{"compound": "Fe7Ga5Al19 (11-20)", "space_group": "R-3, No. 148", "system": "non-spin-polarized", "method": "r2SCAN meta-GGA", "remark": "may be polar", "surface energy [J/m2]": 1.61}
{"compound": "SrWO4", "space_group": "P21/c, No. 14", "system": "temperature: 300", "method": "r2SCAN meta-GGA", "r2SCAN BTE lattice thermal conductivity along c at 300 K [W m-1 K-1]": 0.89, "lab value": "SrWO4 (scheelite, I41/a): thermal conductivity = 2.948 W/(m K) (along c)"}
{"compound": "TiSnGe2Se6", "space_group": "R3, No. 146", "method": "HSE06 hybrid DFT", "calculated band gap [eV]": 1.05}
{"compound": "Cs2MgTiMo4O16", "space_group": "P-1, No. 2", "method": "r2SCAN meta-GGA", "shear modulus μ [GPa]": 16, "E-modulus [GPa]": 33}
{"compound": "Na7CN2", "space_group": "C2/m, No. 12", "method": "r2SCAN meta-GGA", "density ρ [g/cc]": 1.36, "E_compound − E_competing phases [meV/atom]": 18, "cohesive energy [eV per atom]": 2.74, "DOS at the Fermi level [per eV per atom]": 0.22}
{"compound": "Ce2CdN2Se2", "space_group": "P42/nmc", "method": "HSE06 hybrid DFT", "calculated E_g^dir [eV]": 1.95, "density ρ [g/cc]": 6.66, "E_compound − E_competing phases [meV/atom]": 77}
{"compound": "PbIn8O8", "space_group": "Fm-3m, No. 225", "method": "r2SCAN meta-GGA", "intermediate principal plasma energy normalized to the largest": 1, "α_sol (flat surface) [%]": 67, "daylight transmittance at a film thickness of 10 nm [%]": 69, "LSPR quality factor −ε′/ε″ (λ = 633 nm)": 0.00, "reflectivity at 633 nm [%]": 32, "variation of reflectance R with polarisation at 633 nm [points]": 0}
{"compound": "BaSr3Cu2O6", "space_group": "Pmm2, No. 25", "system": "temperature: 300", "method": "r2SCAN meta-GGA", "remark": "without scattering by spins", "lattice contribution to the thermal conductivity at 300 K, maximized over direction (Boltzmann equation, r2SCAN functional) [W m-1 K-1]": 6.33, "direction-averaged phonon thermal conductivity of the isotopically pure crystal at 300 K from the Boltzmann transport equation with r2SCAN [W m-1 K-1]": 5.10, "a-axis lattice thermal conductivity at 300 K (r2SCAN, phonon BTE) [W m-1 K-1]": 4.98, "b-axis lattice thermal conductivity at 300 K from the Boltzmann transport equation with r2SCAN [W m-1 K-1]": 6.33, "r2SCAN BTE lattice thermal conductivity along c at 300 K [W m-1 K-1]": 3.93}
{"compound": "BaSrHgSn", "space_group": "P4/nmm, No. 129", "method": "r2SCANh", "calculated band gap [eV]": 0.50}
{"compound": "MgAu2O4", "space_group": "C2/c, No. 15", "method": "r2SCAN meta-GGA", "volume [Å3/atom]": 11.9}
{"compound": "Rb2Ni3SbO8", "space_group": "P-1, No. 2", "system": "temperature: 300", "method": "Boltzmann equation in r2SCAN+U", "mode-averaged phonon linewidth normalized by frequency at 300 K in r2SCAN with a Hubbard U correction [%]": 1.7, "relative coherence contribution to the lattice thermal conductivity at 300 K (r2SCAN+U) [%]": 7}
{"compound": "Ba2Pr3Cu4", "space_group": "Immm, No. 71", "method": "r2SCAN+rVV10", "heat of formation [eV per atom]": -0.07}